According to r2SCAN on HSE06 geometries, B on Si's site next to interstitial Cr in diamond cubic Si in Fd-3m (charge 0, spin 5/2, about C3v symmetry, nucleus: Cr with 1 B at 2.25 Å and 9 Si at 2.47 to 2.79 Å, part of the defect and with the most spin) (remark: transition-metal guests' couplings missed their lab check; the orbital term is left out, and may be large; in a test radical the isotropic part was over 25% off the all-electron value) has an isotropic ⁵³Cr hyperfine coupling constant of 7.36 MHz and a b(⁵³Cr) (hyperfine convention A∥ = a_iso + 2b) of 0.13 MHz.